First-principles data

r2SCAN meta-GGA gives Ga4 S7 Sn1 (Pc) (remark: signs depend on the cell's orientation) a piezoelectric strain coefficient d31 of -1.4 pC/N, a piezoelectric strain coefficient d32 of 3.0 pC/N, a piezoelectric strain coefficient d33 of -4.2 pC/N and a piezoelectric strain coefficient d35 of -5.5 pC/N.